Compound & Symmetry & Case & Theory & Remark & Density of states N(E) averaged over approximately EF ± 0.2 eV [states/eV per atom] \\
\hline
Sr-Pd-Al compound SrPdAl3 & - & film with its surfaces parallel to the (100) planes, thickness ≈ 13 Å & HSE06 & doubtful & 0.408 \\
Ti-Ru-Pd compound Ti4RuPd & P4/mmm, #123 & (101)-oriented surface, 8.7 Å thick film & MVS & - & 0.875 \\
GeSeTe & C2/m, #12 & - & LDA & - & 0.459 \\
ScSnO2 & R-3m & (11-20) surface, 9.6 Å film & MS1 & - & 0.109 \\
Sc2GeN & P6_3/mmc, #194 & - & HSE06 & - & 0.223 \\
hafnium zirconium carbide Hf2ZrC3 & I4/mmm, #139 & (110)-oriented surface, 9.3 Å thick film & vdW-DF3-opt2 & - & 0.168 \\
Ag-Cu compound Ag6Cu & R-3m, #166 & (11-20)-oriented surface, 7.1 Å thick film & PBEsol & - & 0.306 \\
Mg-Pt-Al compound MgPt2Al & I4/mmm, #139 & (100)-oriented surface, 6.1 Å thick film & r2SCAN+rVV10 & - & 0.392 \\